Computed values

4H-SiC, substitutional Li impurity at the Si site, neutral defects on silicon k sites in 4H, 3 unpaired spins each, orientationally averaged | HSE06 (partly with r2SCAN force constants) + T-matrix and Boltzmann transport (remark: the same calculation in r2SCAN missed its lab check; leaves out scattering by the defect's spin or reorientation; the change in the bonds probably reaches beyond the atoms calculated; from a small supercell, whose images affect the defect strongly) | lattice thermal conductivity (LTC) with 1 × 10^17 defects/cm^3 at T = 300 K 470 W/(m K) | lattice component of the thermal conductivity at 300 K with 1 × 10¹⁸ defects per cm³ 458 W/(m K) | k_L (300 K, defect conc. 1e19 cm⁻³) 375 W/(m K) | lattice thermal conductivity at 300 K for a defect concentration of 1 × 10²⁰ cm⁻³ 192 W/(m K)